When LuAlCl6 (C2) is calculated with DFT-PBEsol (remark: doubtful), the hole effective mass (harmonic mean over directions) is 1.843 m_0. We ran BLYP+D3(BJ) on Ba2AgSbO6 (I4/m) (remark: doubtful) and found that its hole effective mass (harmonic mean over directions) is 2.297 m_0. When rhombohedral InGaMgO4 (R3m, #160) is calculated with DFT-r2SCAN (remark: doubtful), the hole effective mass (harmonic mean over directions) is 2.794 m_0. We ran r²SCAN+D3(BJ) on triclinic rubrene (C42H28) (remark: doubtful: the cell isn't fully relaxed) and found that its hole effective mass (harmonic mean over directions) is 2.373 m_0. When C10H4F3NO2S (P21/c) (at 4 GPa) is calculated with DFT (LDA) (remark: doubtful), the hole effective mass (harmonic mean over directions) is 4.351 m_0. We ran LDA (VWN) on SrPb2Se3 (Immm) (remark: doubtful) and found that its hole effective mass (harmonic mean over directions) is 0.247 m_0. When orthorhombic carbon dioxide (Pbcn, #60) (at p = 1.5 GPa) is calculated with HSE06+D3 (remark: doubtful: two programs disagree under rVV10), the hole effective mass (harmonic mean over directions) is 2.710 m_0. When hexagonal perovskite barium nickelate ((0001) in-plane biaxial strain of +2%, no out-of-plane cell relaxation) is calculated with DFT-r2SCAN (remark: doubtful), the hole effective mass (harmonic mean over directions) is 2.355 m_0.